First-principles data

copper iron sulfide (CuFe2S3) (Pnma, no. 62), neutral vacancy on the copper sublattice (V_Cu), 24-atom cell by PBEsol+DMFT -> maximum dynamically screened moment of a d shell in the paramagnetic state 0.558 μB, largest instantaneous d-electron local moment 1.898 μB
D019 Fe3Ge (P63/mmc) by PBEsol+DMFT -> maximum dynamically screened moment of a d shell in the paramagnetic state 1.588 μB, largest instantaneous d-electron local moment 2.246 μB
KMnCO3F (P-6c2) by PBEsol+DMFT (remark: not the ground state) -> maximum dynamically screened moment of a d shell in the paramagnetic state 4.879 μB, largest instantaneous d-electron local moment 4.891 μB
PdCuAsO(100) surface (P4/nmm, no. 129), 7.8 Å film by PBEsol+DMFT (remark: doubtful: the cells may differ in a second way, such as a distortion that only some of them made, so their differences needn't come from the stated change) -> maximum dynamically screened moment of a d shell in the paramagnetic state 0.463 μB, quasiparticle mass enhancement 1/Z 2.124
CoPt2Pd (P4/mmm), (110) surface, 3.8 Å film by PBEsol+DMFT -> maximum dynamically screened moment of a d shell in the paramagnetic state 1.865 μB, largest instantaneous d-electron local moment 2.020 μB
calcium iron nickel silicide (CaFeNiSi2) (I-4m2, no. 119), (100) surface, 7.7 Å film by PBEsol+DMFT -> maximum dynamically screened moment of a d shell in the paramagnetic state 1.617 μB, largest instantaneous d-electron local moment 2.151 μB, quasiparticle mass enhancement 1/Z 3.305
tantalum iron phosphide (Ta4FeP) (P4/mcc, no. 124), substitutional tungsten impurity at the tantalum site (W_Ta), 1 in 16 by PBEsol+DMFT -> maximum dynamically screened moment of a d shell in the paramagnetic state 0.183 μB, largest instantaneous d-electron local moment 1.732 μB
CuZnOS(11-20) surface (P3m1, no. 156), 8.3 Å film by PBEsol+DMFT -> maximum dynamically screened moment of a d shell in the paramagnetic state 0.079 μB, largest instantaneous d-electron local moment 0.577 μB, quasiparticle mass enhancement 1/Z 1.065
MnB (Cmcm) by PBEsol+DMFT -> maximum dynamically screened moment of a d shell in the paramagnetic state 1.267 μB, largest instantaneous d-electron local moment 2.249 μB
Cr-Rh compound CrRh3 (Pm-3m, no. 221), (111) surface, 4.3 Å film by PBEsol+DMFT -> maximum dynamically screened moment of a d shell in the paramagnetic state 3.499 μB, largest instantaneous d-electron local moment 3.775 μB
A15 Cr3Ir by PBEsol+DMFT -> maximum dynamically screened moment of a d shell in the paramagnetic state 0.466 μB, largest instantaneous d-electron local moment 2.061 μB
Ta-Pd compound TaPd (P4/nmm, no. 129) by PBEsol+DMFT -> maximum dynamically screened moment of a d shell in the paramagnetic state 0.018 μB, largest instantaneous d-electron local moment 0.820 μB, quasiparticle mass enhancement 1/Z 1.008
Lu-Ni-Al compound LuNiAl2 (Cmcm, no. 63) by PBEsol+DMFT -> maximum dynamically screened moment of a d shell in the paramagnetic state 0.000 μB, largest instantaneous d-electron local moment 0.981 μB, quasiparticle mass enhancement 1/Z 1.044
TiIr2Co3Al2 (P-4m2), neutral Co vacancy (8-fold site), 32-atom cell by PBEsol+DMFT -> maximum dynamically screened moment of a d shell in the paramagnetic state 1.772 μB, largest instantaneous d-electron local moment 1.957 μB
palladium platinum nickel telluride (PdPtNiTe6) (P312, no. 149) by PBEsol+DMFT -> maximum dynamically screened moment of a d shell in the paramagnetic state 0.116 μB, largest instantaneous d-electron local moment 1.022 μB, quasiparticle mass enhancement 1/Z 1.085
La-Co-Ga-Sn compound La3CoGa3Sn2 (P-62m, no. 189), (10-10) surface, 6.4 Å film by PBEsol+DMFT -> maximum dynamically screened moment of a d shell in the paramagnetic state 0.143 μB, largest instantaneous d-electron local moment 1.432 μB, quasiparticle mass enhancement 1/Z 1.052
Hf2FeIr (P4/mmm) by PBEsol+DMFT -> maximum dynamically screened moment of a d shell in the paramagnetic state 0.870 μB, largest instantaneous d-electron local moment 1.847 μB
Ru-Ni compound RuNi5 (Pmmn, no. 59), (010) surface, 7.5 Å film by PBEsol+DMFT -> maximum dynamically screened moment of a d shell in the paramagnetic state 0.413 μB, largest instantaneous d-electron local moment 1.591 μB, quasiparticle mass enhancement 1/Z 1.990
Fe-Rh-Pt compound Fe2Rh2Pt5 (Fmmm, no. 69) by PBEsol+DMFT -> maximum dynamically screened moment of a d shell in the paramagnetic state 2.801 μB, largest instantaneous d-electron local moment 2.978 μB
gold cobalt sulfide (AuCoS2) (R-3m, no. 166) by PBEsol+DMFT -> maximum dynamically screened moment of a d shell in the paramagnetic state 0.000 μB, largest instantaneous d-electron local moment 1.264 μB
L12 VPt3, substitutional niobium impurity at the vanadium site (Nb_V), 1 in 8 by PBEsol+DMFT -> maximum dynamically screened moment of a d shell in the paramagnetic state 1.454 μB, largest instantaneous d-electron local moment 2.251 μB
Nb-Mo-Co compound Nb3MoCo8 (P3m1, no. 156), substitutional copper impurity at the cobalt site (Cu_Co) (site 4 of 4), 12.5% Cu by PBEsol+DMFT -> maximum dynamically screened moment of a d shell in the paramagnetic state 0.477 μB, largest instantaneous d-electron local moment 1.831 μB
Cs2CuMnI6 (I4/mmm) by PBEsol+DMFT (remark: doubtful: differences from other cells or methods may come from unequal k-meshes, smearings or other settings) -> maximum dynamically screened moment of a d shell in the paramagnetic state 4.549 μB, largest instantaneous d-electron local moment 4.604 μB
Mg-Zr-Co-Ru compound MgZr3Co3Ru (Cm, no. 8) by PBEsol+DMFT -> maximum dynamically screened moment of a d shell in the paramagnetic state 0.484 μB, largest instantaneous d-electron local moment 1.493 μB, quasiparticle mass enhancement 1/Z 1.646
chromium aluminum telluride (Cr4AlTe8) (F-43m, no. 216), (001) surface, 11.1 Å film by PBEsol+DMFT -> maximum dynamically screened moment of a d shell in the paramagnetic state 3.469 μB, largest instantaneous d-electron local moment 3.681 μB
magnesium niobium oxide (Mg3Nb6O11) (P-3m1, no. 164) by PBEsol+DMFT -> maximum dynamically screened moment of a d shell in the paramagnetic state 0.000 μB, largest instantaneous d-electron local moment 1.512 μB
TaMoS4 (Pmma) by PBEsol+DMFT -> maximum dynamically screened moment of a d shell in the paramagnetic state 0.156 μB, largest instantaneous d-electron local moment 1.745 μB, quasiparticle mass enhancement 1/Z 1.063
Mn-Fe compound MnFe5 (P1, no. 1) by PBEsol+DMFT -> maximum dynamically screened moment of a d shell in the paramagnetic state 0.362 μB, largest instantaneous d-electron local moment 2.067 μB, quasiparticle mass enhancement 1/Z 1.512
LiTi3O6 (R3), neutral Ti vacancy (site 3 of 3), 40-atom cell by PBEsol+DMFT -> maximum dynamically screened moment of a d shell in the paramagnetic state 0.060 μB, largest instantaneous d-electron local moment 1.182 μB
barium niobium chromium oxide (Ba3Nb2CrO9) (P-3m1, no. 164) by PBEsol+DMFT -> maximum dynamically screened moment of a d shell in the paramagnetic state 2.792 μB, largest instantaneous d-electron local moment 2.957 μB
Ti4Cr2C3N3 (P3m1, no. 156), substitutional phosphorus impurity at the carbon site (P_C) (site 3 of 3), 1 in 12 by PBEsol+DMFT -> maximum dynamically screened moment of a d shell in the paramagnetic state 2.318 μB, largest instantaneous d-electron local moment 2.780 μB
Ir-Co compound Ir7Co (Fm-3m, no. 225), substitutional copper impurity at the cobalt site (Cu_Co), 1 in 4 by PBEsol+DMFT -> maximum dynamically screened moment of a d shell in the paramagnetic state 1.020 μB, largest instantaneous d-electron local moment 1.719 μB